bare NiAl(110), C atom (bonded to H and 2 C; one of 4 alike) of intact adsorbed MgCp2, coverage 1.08 per nm²
functional: PBEsol ΔSCF on r2SCAN+rVV10 geometries
remark: not checked against measurements; partly dissociated, with a bond stretched by over 18%
core-level C 1s binding-energy shift (relative to C bonded to H, 2 C and Mg in gaseous MgCp2, after adding the adsorbate-free surface's work function): -1.28 eV

clean bixbyite Y2O3(111) surface, C atom (in C2H3O2; bonded to 2 O and C) of reacted acetic acid (split into C2H3O2 (on Y) and H (on O)), surface concentration Γ = 0.52 nm⁻²
functional: PBEsol ΔSCF on r2SCAN+rVV10 geometries
remark: not checked against measurements; other products may be lower; less sure, as electrons probably drifted into a level that the hole pulls down
ΔEB(C 1s) relative to C coordinated by 2 O and one C in AcOH gas: -1.79 eV

ZrO2(-111) (monoclinic, clean surface), C atom (in C9H24HfN3; bonded to 3 H and C; one of 3 alike) of the adsorbed product of the step Hf(NEtMe)4 → Hf(NEtMe)3* + NEtMe*, surface concentration Γ = 0.75 nm⁻²
functional: PBEsol ΔSCF on r2SCAN+rVV10 geometries
remark: not checked against measurements; the product may have lower forms
C 1s photoelectron peak shift on the binding-energy scale, taking C bonded to 3 H and one C in vapor-phase TEMAH as zero: -0.14 eV

a-SiO2 with OH coverage of 4.1 nm⁻², C atom (in a molecule with no bond to the surface; bonded to 3 H and Si; one of 2 alike) of intact adsorbed SiMe2(NMe2)2, surface concentration Γ = 0.69 nm⁻²
functional: r2SCAN ΔSCF on r2SCAN+rVV10 geometries
remark: not checked against measurements; one small patch, and a learned potential made the glass; the surface is metastable, as it has a lower form
C 1s core-level shift with respect to C bound to 3 H and Si in gaseous bis(dimethylamino)dimethylsilane: 0.73 eV
initial-state contribution to the C 1s core-level shift relative to C bonded to 3 H and Si in gas-phase SiMe2(NMe2)2: 1.19 eV
final-state (FS) component of the C 1s core-electron binding energy shift from C coordinated by 3 H and one Si in gas-phase bis(dimethylamino)dimethylsilane (BDMADMS): -0.46 eV

Rh(111) (clean surface), C atom (in C10H10Co2O4; bonded to O and Co, and to 3 Rh of the surface) of reacted dicobalt hexacarbonyl tert-butylacetylene (split into C10H10Co2O4 (on Rh) and 2 × CO (on Rh)), surface concentration Γ = 1.01 nm⁻²
functional: PBEsol ΔSCF on r2SCAN+rVV10 geometries
remark: not checked against measurements; other products may be lower
core-level C 1s binding-energy shift (relative to C bonded to O and Co in gaseous CCTBA, after adding the adsorbate-free surface's work function): -2.44 eV

Mo(110) (clean surface), C atom (in C6H14N; bonded to H, N and 2 C; one of 2 alike) of the adsorbed product of the step SiH3(NiPr2) → SiH3* + NiPr2*, surface concentration Γ = 0.89 nm⁻²
functional: PBEsol ΔSCF on r2SCAN+rVV10 geometries
remark: not checked against measurements; the product may have lower forms
core-level C 1s binding-energy shift (relative to C bonded to H, N and 2 C in gaseous SiH3(NiPr2), after adding the adsorbate-free surface's work function): -1.10 eV

Ru(0001)-(2×2) with 0.25 ML of O in hcp sites, C atom (bonded to 2 F and C, and to O of the surface) of intact adsorbed hexafluorobutadiene, surface concentration Γ = 0.99 nm⁻²
functional: RPBE ΔSCF on r2SCAN+rVV10 geometries
remark: not checked against measurements; at best metastable, as a reacted form is lower; a bond of the surface opens
C 1s binding energy shift with respect to C bound to 2 F and another C in gaseous C4F6 (adsorbate-free surface's work function added): -0.95 eV

Ir(111) (clean surface), C atom (in CH3; bonded to 3 H, and to Ir of the surface) of reacted AlHMe2 (split into CH3Al (on Ir), H (on Ir) and CH3 (on Ir)), surface concentration Γ = 0.98 nm⁻²
functional: r2SCAN ΔSCF on r2SCAN+rVV10 geometries
remark: not checked against measurements; other products may be lower
core-level C 1s binding-energy shift (relative to C bonded to 3 H and Al in gaseous AlHMe2, after adding the adsorbate-free surface's work function): -1.41 eV
initial-state part of the C 1s shift (relative to C bonded to 3 H and Al in gaseous AlHMe2, after adding the adsorbate-free surface's work function): 1.69 eV
final-state (screening) part of the C 1s shift (relative to C bonded to 3 H and Al in gaseous AlHMe2, after adding the adsorbate-free surface's work function): -3.10 eV

clean AlN(10-10), C atom (in C5H7O2; bonded to 3 H and C; C-C 1.49 Å) of reacted acetylacetone (enol) (split into C5H7O2 (on Al and N) and H (on N)), surface concentration Γ = 1.08 nm⁻²
functional: PBEsol ΔSCF on r2SCAN+rVV10 geometries
remark: not checked against measurements; other products may be lower
ΔBE(C 1s) vs. C bonded to 3 H and C in Hacac(g) (heavy neighbor at 1.49 Å): -1.66 eV

clean NiSi(010) (Pnma setting, b the shortest axis), C atom (bonded to O and Co, and to Si of the surface) of intact adsorbed CoCp(CO)2, surface concentration Γ = 0.89 nm⁻²
functional: RPBE ΔSCF on r2SCAN+rVV10 geometries
remark: not checked against measurements; the thin slab distorts; the surface is metastable, as it has a lower form; partly dissociated, with a bond stretched by over 18%; a bond of the surface opens
shift in carbon 1s binding energy from that of carbon bonded to oxygen and cobalt in dicarbonyl(cyclopentadienyl)cobalt vapour, once the work function of the surface without the adsorbate is added: -2.62 eV

HfO2(-111) (monoclinic, clean surface), C atom (bonded to O and 2 C, and to O of the surface) of intact adsorbed hexafluoroacetylacetone (enol), surface concentration Γ = 0.76 nm⁻²
functional: HSE06 ΔSCF on r2SCAN+rVV10 geometries
remark: not checked against measurements; at best metastable, as a reacted form is lower
relative C 1s binding energy (zero at C bonded to O and 2 C in Hhfac vapour, 1.31, 1.36 and 1.52 Å from the neighbouring heavy atoms): -0.03 eV

Pt(111) (clean surface), C atom (in C10H9Ru; bonded to H, 2 C and Ru; one of 9 alike) of the adsorbed product of the step RuCp2 → C10H9Ru* + H* (RuCp2 dissociates at a C-H bond of a ring), surface concentration Γ = 0.94 nm⁻²
functional: RPBE ΔSCF on r2SCAN+rVV10 geometries
remark: not checked against measurements; the program warned about the relaxation's electronic state; the product may have lower forms; a charge-transfer final state, so the main line may lie higher
C 1s CLS (reference: C bonded to H, 2 C and Ru in RuCp2 gas, adsorbate-free surface WF added): 0.35 eV

hydroxylated anatase TiO2(001), with 4.7 terminal OH per nm², C atom (in C5H16NSi, which has no bond to the surface; bonded to 3 H and Si; C-Si 1.85 Å; one of 2 alike) of reacted SiMe3(NMe2) (turned into C5H16NSi (with H from the slab, with no bond to the surface)), coverage 0.78 per nm²
functional: HSE06 ΔSCF on r2SCAN+rVV10 geometries
remark: not checked against measurements; the real surface's full reconstruction is left out; other products may be lower
C 1s core-electron binding energy (CEBE) relative to that of C with 3 H and one Si as bonded neighbours in the free Me3SiNMe2 molecule: 0.66 eV

clean RuAl(110), C atom (bonded to 2 H and C, and to 2 Ru of the surface; one of 2 alike) of intact adsorbed (2,4-dimethylpentadienyl)(ethylcyclopentadienyl)ruthenium, surface concentration Γ = 1.00 nm⁻²
functional: RPBE ΔSCF on r2SCAN+rVV10 geometries
remark: not checked against measurements; partly dissociated, with a bond stretched by over 18%
core-level C 1s binding-energy shift (relative to C bonded to 2 H, C and Ru in gaseous Ru(EtCp)(dmpd), after adding the adsorbate-free surface's work function): -0.21 eV

Co(0001) (clean surface), C atom (bonded to 2 H, O and C) of intact adsorbed EtOH, surface concentration Γ = 1.19 nm⁻²
functional: PBEsol ΔSCF on r2SCAN+rVV10 geometries
remark: not checked against measurements
core-level C 1s binding-energy shift (relative to C bonded to 2 H, O and C in gaseous EtOH, after adding the adsorbate-free surface's work function): -0.84 eV

bare (100)-oriented silicon surface with asymmetric dimers in a primitive (2×2) pattern, C atom (bonded to 2 O and C, and to Si of the surface) of intact adsorbed EtCOOH, surface concentration Γ = 0.85 nm⁻²
functional: HSE06 ΔSCF on r2SCAN+rVV10 geometries
remark: not checked against measurements
core-level C 1s binding-energy shift (relative to C bonded to 2 O and C in gaseous EtCOOH): -3.55 eV

amorphous Al2O3 with 7.2 F per nm², C atom (bonded to 3 H and N; one of 2 alike) of intact adsorbed HNMe2, coverage 0.90 per nm²
functional: PBEsol ΔSCF on r2SCAN+rVV10 geometries
remark: not checked against measurements; one small patch, and a learned potential made the glass; the surface is metastable, as it has a lower form
core-level C 1s binding-energy shift (relative to C bonded to 3 H and N in gaseous HNMe2): 0.97 eV

4H-SiC(0001) slab with one H atom bonded to each top-layer Si atom, C atom (in C3H9Si; bonded to 3 H and Si; one of 3 alike) of the adsorbed product of the step Si-H* + SiMe3(NMe2) → Si-SiMe3* + HNMe2, surface concentration Γ = 1.02 nm⁻²
functional: r2SCAN ΔSCF on r2SCAN+rVV10 geometries
remark: not checked against measurements; the product may have lower forms
C 1s core-electron binding energy (CEBE) relative to that of C with 3 H and one Si as bonded neighbours in the free Me3SiNMe2 molecule: -0.87 eV
C 1s core-level shift in the initial-state approximation, referenced to C bonded to 3 H and Si in gaseous Me3SiNMe2: 0.55 eV
C 1s binding energy shift due to final-state screening (reference: carbon attached to 3 H and one Si in an isolated SiMe3(NMe2) molecule): -1.42 eV

W(110) (clean surface), C atom (in C6H6N; bonded to N and 2 C, and to W of the surface) of the adsorbed product of the step aniline → NHPh* + H* (aniline dissociates at a bond to H), surface concentration Γ = 0.88 nm⁻²
functional: RPBE ΔSCF on r2SCAN+rVV10 geometries
remark: not checked against measurements; the product may have lower forms
core-level C 1s binding-energy shift (relative to C bonded to N and 2 C in gaseous aniline, after adding the adsorbate-free surface's work function): -1.17 eV

β-Si3N4 (0001) with surface densities of 6.0 nm⁻² for NH2 and 6.0 nm⁻² for NH, C atom (in C5HF6O2, which has no bond to the surface; bonded to H and 2 C) of reacted hexafluoroacetylacetone (enol) (split into C5HF6O2 (with no bond to the surface) and H (on N)), surface concentration Γ = 0.67 nm⁻²
functional: r2SCAN ΔSCF on r2SCAN+rVV10 geometries
remark: not checked against measurements; other products may be lower
C 1s BE shift from C bonded to H and 2 C in Hhfac vapor: -3.56 eV
initial-state part of the C 1s shift (relative to C bonded to H and 2 C in gaseous Hhfac): -2.49 eV
final-state (screening) part of the C 1s shift (relative to C bonded to H and 2 C in gaseous Hhfac): -1.07 eV

clean TiN(100), C atom (bonded to 2 C and O, and to Ti of the surface) of intact adsorbed acetylacetone (enol), surface concentration Γ = 0.86 nm⁻²
functional: r2SCAN ΔSCF on r2SCAN+rVV10 geometries
remark: not checked against measurements
core-level C 1s binding-energy shift (relative to C bonded to O and 2 C in gaseous Hacac, 1.31, 1.38 and 1.49 Å from its heavy neighbours, after adding the adsorbate-free surface's work function): -4.84 eV
initial-state part of the C 1s shift (relative to C bonded to O and 2 C in gaseous Hacac, 1.31, 1.38 and 1.49 Å from its heavy neighbours, after adding the adsorbate-free surface's work function): -2.22 eV
final-state (screening) part of the C 1s shift (relative to C bonded to O and 2 C in gaseous Hacac, 1.31, 1.38 and 1.49 Å from its heavy neighbours, after adding the adsorbate-free surface's work function): -2.62 eV

clean Si0.5Ge0.5(100)-p(2×2) with buckled dimers, C atom (bonded to 2 C and O) of intact adsorbed hexafluoroacetylacetone (enol), surface concentration Γ = 0.82 nm⁻²
functional: HSE06 ΔSCF on r2SCAN+rVV10 geometries
remark: not checked against measurements; one random arrangement of the alloy; less sure, as electrons probably drifted into a level that the hole pulls down
relative C 1s binding energy (zero at C bonded to O and 2 C in Hhfac vapour, 1.23, 1.43 and 1.54 Å from the neighbouring heavy atoms): -3.12 eV

SiO2 on the polar planes of SiC (4H polytype, model 3), C atom (bonded to 1 O at 1.48 Å and 3 Si at 1.89 to 1.91 Å; 3.2 Å from the defect's centre; 0.8 Å into the 4H-SiC from the interface at the C face (000-1) of 4H-SiC) at a C dangling bond (backed by three Si) with added F (charge 0; at the interface at the C face (000-1) of 4H-SiC) in a stack
functional: HSE06 ΔSCF
remark: atoms' shifts narrowly missed their lab check; one small model of the interface
change in the same atom's C 1s binding energy on introducing the defect: 0.03 eV

clean β-Ga2O3(010) surface, C atom (in C5H7O2; bonded to 3 H and C; one of 2 alike) of reacted acetylacetone (enol) (split into C5H7O2 (on Ga) and H (on O)), surface concentration Γ = 0.73 nm⁻²
functional: HSE06 ΔSCF on r2SCAN+rVV10 geometries
remark: not checked against measurements; the surface is metastable, as it has a lower form; other products may be lower
ΔBE(C 1s) vs. C bonded to 3 H and C in Hacac(g) (heavy neighbor at 1.50 Å): 0.20 eV